Zn$_2$SeTe [No. 59] by OFR2 -> density of states within about 0.2 eV of the Fermi level 0.305 states/eV per atom
FePdN$_2$ [No. 122] by PBEsol -> density of states within about 0.2 eV of the Fermi level 0.727 states/eV per atom
CV2 [P-3m1] by PBEsol -> density of states within about 0.2 eV of the Fermi level 0.535 states/eV per atom, mean Fermi velocity 2.156 10⁵ m/s, shear modulus (Hill average) 97.35 GPa, Young's modulus (Hill average) 256.9 GPa, elastic constant C11 469.2 GPa, elastic constant C12 139.2 GPa
Pb$_3$Hg$_2$S$_4$Te [No. 160], at p = 2 GPa by TM -> density of states within about 0.2 eV of the Fermi level 0.073 states/eV per atom
Ta$_2$CrRu [No. 225] by PBEsol+SOC -> density of states within about 0.2 eV of the Fermi level 0.297 states/eV per atom, mean Fermi velocity 3.990 10⁵ m/s
BaCu$_3$Si [No. 129] by HSE06 -> density of states within about 0.2 eV of the Fermi level 0.438 states/eV per atom
NbMoCr3C2 [Cm] by r2SCAN (remark: doubtful: the average over energy may be far from the value at the Fermi level itself, and can even change the other way) -> density of states within about 0.2 eV of the Fermi level 0.582 states/eV per atom
TiSe$_2$ [No. 166], at p = 8 GPa by HSE06+D3(BJ) -> density of states within about 0.2 eV of the Fermi level 0.199 states/eV per atom, mean Fermi velocity 6.002 10⁵ m/s
BaMgZn2 [R3m], -2% uniaxial strain along [0001] by r2SCAN -> density of states within about 0.2 eV of the Fermi level 0.690 states/eV per atom, mean Fermi velocity 4.057 10⁵ m/s, uniaxial stress, positive in tension -0.937 GPa
NbIr [P4/mmm], -2% uniaxial strain along [001] by PBEsol -> density of states within about 0.2 eV of the Fermi level 0.780 states/eV per atom, mean Fermi velocity 6.282 10⁵ m/s, uniaxial stress, positive in tension -7.202 GPa
TaNb$_4$As$_5$ [No. 166], at p = 6 GPa by LDA -> density of states within about 0.2 eV of the Fermi level 0.845 states/eV per atom
InGa$_3$As$_2$Bi$_2$ [No. 25] by N12 -> density of states within about 0.2 eV of the Fermi level 0.070 states/eV per atom
IrPtCu$_3$Al$_5$ [No. 99] by r2SCAN -> density of states within about 0.2 eV of the Fermi level 0.347 states/eV per atom
FeCoAl$_2$ [No. 123] by WC -> density of states within about 0.2 eV of the Fermi level 0.780 states/eV per atom, mean Fermi velocity 2.918 10⁵ m/s, spin polarisation near the Fermi level -49.55 %, largest spin moment on one atom 0.399 μB, magnetocrystalline anisotropy (positive for an easy axis) 0.025 meV/atom, magnetocrystalline anisotropy per volume (positive for an easy axis) 0.346 MJ/m³
Ca$_3$PdGa$_3$Ge$_2$ [No. 189], biaxial ε$_∥$ = +3%, (0001) plane by WC -> density of states within about 0.2 eV of the Fermi level 0.315 states/eV per atom
WOCl2 [C2/m] by rev-vdW-DF2 -> density of states within about 0.2 eV of the Fermi level 0.261 states/eV per atom
Au$_2$NiSn [No. 160] by HSE12+SOC -> density of states within about 0.2 eV of the Fermi level 0.344 states/eV per atom, mean Fermi velocity 9.254 10⁵ m/s
Hf$_2$Mo [No. 12] by MS0 -> density of states within about 0.2 eV of the Fermi level 0.871 states/eV per atom
IrCo$_4$Ni$_2$ [No. 160], (0001) biaxial strain, ε$_∥$ = -3%, ε$_⊥$ = 0 by BEEF-vdW -> density of states within about 0.2 eV of the Fermi level 1.113 states/eV per atom, spin polarisation near the Fermi level -47.71 %, largest spin moment on one atom 1.678 μB
TbPtC2 [Amm2], +2% uniaxial strain along [100] by PBEsol -> density of states within about 0.2 eV of the Fermi level 1.935 states/eV per atom, mean Fermi velocity 0.669 10⁵ m/s, spin polarisation near the Fermi level -89.74 %, largest spin moment on one atom 5.741 μB, energy relative to the unstrained cell 2.644 meV/atom, uniaxial stress, positive in tension 2.904 GPa
Ca$_2$PdPtAu$_2$Al$_4$ [No. 38] by PBEsol -> density of states within about 0.2 eV of the Fermi level 0.505 states/eV per atom
VCu$_7$ [No. 225] by MVS -> density of states within about 0.2 eV of the Fermi level 0.536 states/eV per atom, spin polarisation near the Fermi level 16.62 %, largest spin moment on one atom 2.279 μB
NbWRuNi$_5$ [No. 25], biaxial ε$_∥$ = -2%, (001) plane by r2SCAN -> density of states within about 0.2 eV of the Fermi level 1.173 states/eV per atom, energy relative to the unstrained cell 9.639 meV/atom, mean in-plane stress, positive in tension -6.385 GPa
Y2RePt3Si4 [P-4m2] by PBEsol -> density of states within about 0.2 eV of the Fermi level 0.371 states/eV per atom, shear modulus (Hill average) 69.21 GPa, Young's modulus (Hill average) 183.7 GPa, elastic constant C11 276.4 GPa, elastic constant C12 118.2 GPa, elastic constant C13 136.4 GPa